{"compound": "bare Ru(0001)", "system": "reaction RuCp2 → C10H9Ru* + H* (by C-H scission; RuCp2 = bis(cyclopentadienyl)ruthenium) at a full inhibitor layer of ethanol (bound by EtOH → C2H5O* + ½ H2; 5.7 per nm²), 1.57 nm² cell, gas at 10 Pa", "method": "transition-state theory on rev-vdW-DF2//r2SCAN+rVV10", "remark": "not checked against measurements; an unconfirmed saddle; the inhibitors move aside, over an unknown barrier; with estimated vibrations", "log10(k_rev/s⁻¹) at 250 °C": 8.0, "log10 of the reaction probability at 250 °C": -12.0}
{"compound": "bare (110) face of tungsten", "system": "reaction Hf(NEtMe)4 → C12H31HfN4* + H* (by C-H scission; Hf(NEtMe)4 = tetrakis(ethylmethylamido)hafnium) at a full inhibitor layer of (dimethylamino)trimethylsilane (bound by SiMe3(NMe2) → SiC5H14N* + ½ H2; 2.0 per nm²), 10 Pa gas pressure, 1.48 nm² cell", "method": "transition-state theory on optB88-vdW//r2SCAN+rVV10", "remark": "not checked against measurements; the inhibitors move aside, over an unknown barrier; with estimated vibrations", "log10(k_rev/s⁻¹) at 250 °C": 2.9, "log10 of the reaction probability at 250 °C": -13.7}
{"compound": "amorphous HfO2 with 6.7 OH/nm²", "system": "reaction [C4H9O3P]H* + Hf(OtBu)4 → [C4H9O3P]Hf(OtBu)3* + tBuOH (Hf(OtBu)4 = tetrakis(tert-butoxo)hafnium) at a full inhibitor layer of butylphosphonic acid (bound by BuPO3H2 + OH* → PC4H10O3* + H2O; 3.3 per nm²), less one molecule per cell,, 10 Pa gas pressure, 1.19 nm² cell", "method": "transition-state theory on rev-vdW-DF2//r2SCAN+rVV10", "remark": "not checked against measurements; one patch of a glass that a learned potential made; other bonds change too; with estimated vibrations", "log10(k_rev/s⁻¹) at 250 °C": 7.8}
{"compound": "amorphous SiO2 with 4.1 OH per nm²", "system": "reaction O-H* + MoOF4 → O-MoOF3* + HF at a full inhibitor layer of bis(dimethylamino)dimethylsilane (bound by SiMe2(NMe2)2 + H* → SiC4H12N* + C2H7N; 2.1 per nm²), less one molecule per cell,, 1.45 nm² cell, gas at 10 Pa", "method": "transition-state theory on optB88-vdW//r2SCAN+rVV10", "remark": "not checked against measurements; one patch of a glass that a learned potential made; the reference layer relaxed to a lower form; the slab has a lower form; with estimated vibrations", "log10(k_rev/s⁻¹) at 400 °C": 11.3, "Ea,des of the gaseous product at 400 °C (Arrhenius) [eV]": 0.37, "log10(k_des/s⁻¹) of the gaseous product at 400 °C": 12.4, "log10 of the reaction probability at 400 °C": -4.5}
{"compound": "clean (100) surface of TiN", "system": "reaction Ru(EtCp)2 → C14H17Ru* + H* (by C-H scission, on the surface's metal atoms; Ru(EtCp)2 = bis(ethylcyclopentadienyl)ruthenium) at a full inhibitor layer of 1,3-dimethylimidazol-2-ylidene (bound by IMe → C5H7N2* + ½ H2; 3.4 per nm²), less one molecule per cell,, 10 Pa gas pressure, 1.78 nm² cell", "method": "transition-state theory on r2SCAN+rVV10", "remark": "not checked against measurements; a higher saddle may lie on the way; an unconfirmed saddle; other bonds change too; with estimated vibrations", "log10(k_rev/s⁻¹) at 250 °C": 5.5}
{"compound": "amorphous Al2O3 with 7.2 OH/nm²", "system": "reaction O-H* + Ru(C6H6)(chd) → O-Ru(C6H6)(chd·H)* (Ru(C6H6)(chd) = (benzene)(1,3-cyclohexadiene)ruthenium), 10 Pa gas pressure, 1.11 nm² cell", "method": "transition-state theory on ωB97M-V//r2SCAN+rVV10", "remark": "r2SCAN+rVV10 missed its lab check on sticking probabilities; a lower path may exist; one patch of a glass that a learned potential made; other bonds change too; the slab has a lower form", "log10(k_rev/s⁻¹) at 250 °C": 5.9}
{"compound": "amorphous Si3N4 with 4.3 NH2 and 4.3 NH per nm²", "system": "reaction N-H* + MoCl5 → N-MoCl4* + HCl at a full inhibitor layer of hexafluoroacetylacetone (enol) (bound by Hhfac + NH2* → C5HO2F6* + NH3; 1.7 per nm²), 1.16 nm² cell, gas at 10 Pa", "method": "transition-state theory on HSE06-D3(BJ)//r2SCAN+rVV10", "remark": "not checked against measurements; its edge-sharing tetrahedra may be unusually reactive; one patch of a glass that a learned potential made; the slab has a lower form; with estimated vibrations", "log10(k_rev/s⁻¹) at 400 °C": 9.5, "log10 of the reaction probability at 400 °C": -10.0}